Compound, Symmetry, Case, Method, Remark, Result, measured
HfCa6O8, Fm-3m, -, r2SCAN+rVV10, -, formation energy -3.40 eV per atom, -
IrNiLaO6, P1, "double counting: following, bands: pbesol, kelvin: 600", PBEsol+DMFT at 600 K, -, "magnetic ions' share of the states at the poorer edge of the gap by DMFT, taken as 0 if there is no gap or a wide band sets it 0.00 %", -
ZnLiNaTe2, I-4m2, -, r2SCAN+rVV10, -, volume 26.1 Å³ per atom, -
CuSbSe, Pnma, -, optB86b-vdW, -, density 5.86 g/cm³; energy above competing phases 56 meV/atom, -
NiB4, R-3m, -, r2SCAN, -, magnetic moment 0.00 μB per atom, -
Th2YSi2 (310), P4/mbm, -, r2SCAN, -, surface energy 1.33 J/m², -
Ca3SbP, Pm-3m, -, derived from diffusion Monte Carlo on cohesion (with LDA's fixed nodes) and from the RPA on formation and cohesion (on r2SCAN's orbitals), -, shortfall of the RPA's cohesive energy 0.19 eV per atom, -
Fe6Ge2Si, P-62m, -, "r2SCAN+DMFT at 600 K with a fixed double counting, paramagnetic", -, paramagnet's gap by DMFT 0.0 eV; largest instantaneous local moment along one axis by DMFT 2.26 μB; paramagnet's largest lasting local moment along one axis by DMFT 1.70 μB, -
Ca2H3Br (0001), P-3m1, -, r2SCAN, -, surface energy 0.48 J/m², -
Ga8Sb7P, F-43m, -, HSE06, -, density 5.39 g/cm³; energy above competing phases 35 meV/atom, -
Mg2BaS3, Cmcm, -, r2SCAN, -, formation energy -1.72 eV per atom, -
ZnMg4Se5, R3m, -, AMSET (on r2SCAN's bands), -, mobility of electrons in the cell 190.1 cm²/(V s); mobility of holes in the cell 17.7 cm²/(V s), -
Nb3S2 (001), I4/mmm, -, r2SCAN+rVV10, -, surface energy 0.29 J/m², -
Rb2CrF6, I4/mmm, -, r2SCAN, -, formation energy -3.04 eV per atom, -
GaNi3Ta2 (11-22), P63/mmc, -, r2SCAN, -, work function 4.51 eV, -
Mg3Ag7Hg2, P4/mmm, -, r2SCAN, -, volume 18.3 Å³ per atom, -
chalcopyrite zinc tin diarsenide (110), -, -, r2SCAN+rVV10, -, surface energy 0.80 J/m², -
Ho4InSe2, Cmcm, -, r2SCAN+rVV10, -, volume 26.1 Å³ per atom, -
Mg2SeS (11-20), R3m, -, r2SCAN, -, surface energy 0.58 J/m², -
Ga2Fe6B (10-10), P-62m, -, r2SCAN, -, work function 4.58 eV, -
Cu2SiSe3, Cc, -, an optimally tuned hybrid (PBE-based), -, tuned share of exact exchange at short range 26.4 %; spread of the Wannier function that it's tuned on 3.30 Å², -
Mg2AgIn8, P4/mmm, -, the RPA on formation and cohesion (on r2SCAN's orbitals), from fcc In, formation energy by the RPA -0.01 eV per atom, -
Co2Mn3O8, Pmn21, "(010) surface, against: water", r2SCAN, a learned potential puts a cut that couldn't be used 0.15 J/m² lower, semilocal ionisation energy 6.18 eV; semilocal electron affinity 5.31 eV, -
SnLiSe2, Cm, -, G0W0 with the Wannier-Mott model (from r2SCAN), with the binding by the Wannier-Mott model, energy of the lowest direct exciton by G0W0 and the Bethe-Salpeter equation 2.50 eV, -
AlFeZr, Amm2, -, r2SCAN, -, formation energy -0.40 eV per atom, -
CeB2C, R-3m, spin polarisation off, r2SCAN, -, density 6.09 g/cm³; cohesive energy 6.59 eV/atom; states at Fermi level 0.416 per eV per atom, -
TiGeSi, Cmcm, "double counting: fixed, bands: pbesol, kelvin: 600", "PBEsol+DMFT at 600 K with a fixed double counting, paramagnetic", -, "paramagnet's gap by DMFT 0.0 eV; mass enhancement by DMFT 1.13; electronic heat capacity coefficient γ by DMFT, per formula unit 2.4 mJ/(mol K²); paramagnet's largest lasting local moment along one axis by DMFT 0.00 μB; largest instantaneous local moment along one axis by DMFT 1.64 μB", -
Rb2AsS3, C2/m, -, AFQMC on cohesion (against r2SCAN+rVV10), -, correction by AFQMC to the cohesive energy -0.04 eV per atom, -
CaCo4Te4O12Cl2, C2/c, -, the RPA on the spins' coupling (on r2SCAN+U's orbitals), too small to rank the orders, lead of parallel spins by the RPA -4 meV per magnetic atom, -
Ga3Mn2 (210), P4/m, -, r2SCAN, -, work function 4.53 eV, -
NaSbSe2, R-3m, -, the RPA on formation and cohesion (on r2SCAN's orbitals), -, cohesive energy by the RPA 2.83 eV per atom; formation energy by the RPA -0.71 eV per atom, -
rocksalt strontium monoxide, -, -, HSE06, -, bulk modulus in HSE06 92.6 GPa; shear modulus in HSE06 59 GPa; Young's modulus in HSE06 147 GPa, "bulk modulus = 89.26 GPa (rock salt, single crystal, 298 K, isothermal, ultrasonic pulse), shear modulus = 58.69 GPa (rock salt, single crystal, 298 K, Hill average from single-crystal constants, ultrasonic pulse), Young's modulus = 143 GPa (cubic, polycrystal, 293 K)"